{"compound": "RhAsI", "space_group": "P3m1", "system": "2D sheet, number of layers: 2", "method": "PBE+D3(BJ)", "remark": "doubtful", "z_max − z_min of the atomic positions [Å]": 8.285}
{"compound": "Hf3S4Se2", "system": "bromine-for-sulfur substitution (Br(S)) (site 1 of 2) in a sheet, doped with 12.5% bromine", "method": "DFT-PBEsol", "z_max − z_min of the atomic positions [Å]": 3.254, "avg. dopant–NN distance (3 neighbors) [Å]": 2.789, "change in the in-plane area per atom [%]": -0.440}
{"compound": "Ge2SSe", "system": "neutral sulfur-on-selenium antisite (S(Se)) in a sheet, calculated in a cell of 32 atoms", "method": "DFT-PBE", "z_max − z_min of the atomic positions [Å]": 2.551, "average nearest-neighbor outward relaxation at the defect site [Å]": -0.051, "displacement d_max of the most displaced host atom [Å]": 0.104}
{"compound": "NbSe2", "system": "neutral vacancy on the niobium sublattice (V(Nb)) in a sheet, in-plane strain εxx = εyy = +2.4%, 36 atoms per cell", "method": "DFT-PBEsol", "z_max − z_min of the atomic positions [Å]": 3.442, "average nearest-neighbor outward relaxation at the defect site [Å]": 0.155, "displacement d_max of the most displaced host atom [Å]": 0.158}
{"compound": "ZrSnS2Se2", "system": "neutral vacancy on the sulfur sublattice (V(S)) in a sheet, calculated in a cell of 36 atoms", "method": "DFT-PBE", "z_max − z_min of the atomic positions [Å]": 3.284, "average nearest-neighbor outward relaxation at the defect site [Å]": 0.466, "displacement d_max of the most displaced host atom [Å]": 0.522}
{"compound": "TiSnS2Se2", "system": "Bi substituting for Sn in a sheet, 16.7% Bi", "method": "DFT-r2SCAN", "z_max − z_min of the atomic positions [Å]": 3.091, "avg. dopant–NN distance (6 neighbors) [Å]": 2.796, "change in the in-plane area per atom [%]": 0.813}
{"compound": "Li4OI2", "system": "neutral I vacancy in a sheet, 28-atom cell", "method": "DFT-PBEsol", "z_max − z_min of the atomic positions [Å]": 4.798, "average nearest-neighbor outward relaxation at the defect site [Å]": -0.020, "displacement d_max of the most displaced host atom [Å]": 0.059}
{"compound": "Sb4AsTe4Br", "system": "neutral vacancy on the tellurium sublattice (V(Te)) (site 2 of 4) in a sheet, calculated in a cell of 20 atoms", "method": "DFT-PBEsol", "z_max − z_min of the atomic positions [Å]": 7.428, "average nearest-neighbor outward relaxation at the defect site [Å]": -0.189, "displacement d_max of the most displaced host atom [Å]": 0.792}
{"compound": "2H-WTe2", "system": "2D sheet, number of layers: 4", "method": "rev-vdW-DF2", "remark": "doubtful", "z_max − z_min of the atomic positions [Å]": 24.78, "average layer spacing d_avg [Å]": 7.046}
{"compound": "MoSSe", "system": "bismuth-for-molybdenum substitution (Bi(Mo)) (next to 4 S and 2 Se) in a sheet, doped with 25% bismuth", "method": "DFT-r2SCAN", "z_max − z_min of the atomic positions [Å]": 3.355, "avg. dopant–NN distance (6 neighbors) [Å]": 2.723, "change in the in-plane area per atom [%]": 14.98}
{"compound": "C", "system": "substitutional silicon atom (Si(C)) in a sheet, doped with 1.85% silicon", "method": "DFT-PBE", "z_max − z_min of the atomic positions [Å]": 1.494, "avg. dopant–NN distance (3 neighbors) [Å]": 1.775, "change in the in-plane area per atom [%]": 0.574}
{"compound": "SnSb2Te4", "system": "neutral Sb-on-Sn antisite in a sheet, 28-atom cell", "method": "DFT-PBE", "z_max − z_min of the atomic positions [Å]": 11.11, "average nearest-neighbor outward relaxation at the defect site [Å]": -0.034, "displacement d_max of the most displaced host atom [Å]": 0.045}
{"compound": "BiSbSe2Te", "system": "iodine-for-tellurium substitution (I(Te)) in a sheet, doped with 14.3% iodine", "method": "DFT-PBEsol", "z_max − z_min of the atomic positions [Å]": 7.222, "avg. dopant–NN distance (6 neighbors) [Å]": 3.315, "change in the in-plane area per atom [%]": 1.306}
{"compound": "NbMoS3Se", "system": "chlorine-for-sulfur substitution (Cl(S)) (site 1 of 3) in a sheet, doped with 8.33% chlorine", "method": "DFT-PBE", "z_max − z_min of the atomic positions [Å]": 3.373, "avg. dopant–NN distance (3 neighbors) [Å]": 2.536, "change in the in-plane area per atom [%]": -0.148}
{"compound": "TaS2", "system": "neutral S vacancy in a sheet, 36-atom cell", "method": "DFT (LDA)", "z_max − z_min of the atomic positions [Å]": 3.347, "average nearest-neighbor outward relaxation at the defect site [Å]": 0.422, "displacement d_max of the most displaced host atom [Å]": 0.439}
{"compound": "Hf2ZrSe5Te", "system": "neutral zirconium-on-selenium antisite (Zr(Se)) (site 4 of 5) in a sheet, calculated in a cell of 27 atoms", "method": "DFT-PBEsol", "z_max − z_min of the atomic positions [Å]": 4.194, "average nearest-neighbor outward relaxation at the defect site [Å]": 0.115, "displacement d_max of the most displaced host atom [Å]": 0.277}
{"compound": "As2SSe2", "system": "phosphorus-for-sulfur substitution (P(S)) (1-fold site) in a sheet, doped with 16.7% phosphorus", "method": "DFT-PBEsol", "z_max − z_min of the atomic positions [Å]": 5.885, "⟨dNN⟩ at the dopant site [Å]": 2.347, "change in the in-plane area per atom [%]": -2.589}
{"compound": "HfS2", "system": "neutral Hf vacancy in a sheet, 36-atom cell", "method": "DFT-PBEsol", "z_max − z_min of the atomic positions [Å]": 3.156, "average nearest-neighbor outward relaxation at the defect site [Å]": -0.083, "displacement d_max of the most displaced host atom [Å]": 0.564}
{"compound": "GeSSe", "system": "neutral vacancy on the germanium sublattice (V(Ge)) in a sheet, in-plane strain εxx = εyy = -1%, 36 atoms per cell", "method": "DFT-PBEsol", "z_max − z_min of the atomic positions [Å]": 3.509, "average nearest-neighbor outward relaxation at the defect site [Å]": -0.124, "displacement d_max of the most displaced host atom [Å]": 0.806}
{"compound": "W3S5Se", "system": "neutral vacancy on the sulfur sublattice (V(S)) (site 5 of 5) in a sheet, calculated in a cell of 27 atoms", "method": "DFT-PBEsol", "z_max − z_min of the atomic positions [Å]": 3.421, "average nearest-neighbor outward relaxation at the defect site [Å]": -0.032, "displacement d_max of the most displaced host atom [Å]": 0.078}
{"compound": "VSnS4", "space_group": "C2/m", "system": "sheet, 2 layers", "method": "PBE+D3(BJ)", "z_max − z_min of the atomic positions [Å]": 8.432, "average layer spacing d_avg [Å]": 5.506}
{"compound": "VCl3", "system": "Mg substituting for V in a sheet, 25% Mg", "method": "DFT-PBEsol", "z_max − z_min of the atomic positions [Å]": 2.771, "avg. dopant–NN distance (6 neighbors) [Å]": 2.471, "change in the in-plane area per atom [%]": 5.885}
{"compound": "ScSb3Se2Te4", "system": "neutral selenium-on-antimony antisite (Se(Sb)) (site 1 of 3) in a sheet, calculated in a cell of 20 atoms", "method": "DFT-PBE", "z_max − z_min of the atomic positions [Å]": 7.284, "average nearest-neighbor outward relaxation at the defect site [Å]": 0.153, "displacement d_max of the most displaced host atom [Å]": 0.690}
{"compound": "HfTiS4", "space_group": "P2/m", "system": "2D sheet, number of layers: 2", "method": "PBE+D3(BJ)", "z_max − z_min of the atomic positions [Å]": 8.596, "average layer spacing d_avg [Å]": 5.670}